hybrid DFT (HSE06) predicts that tetragonal SnPbTe<sub>2</sub> (space group P4/mmm, no. 123) (remark: without spin-orbit coupling) has a calculated band gap of 0.28 eV.

r2SCANh gives Zn2ScSbO6 (space group R3) a calculated band gap of 4.37 eV.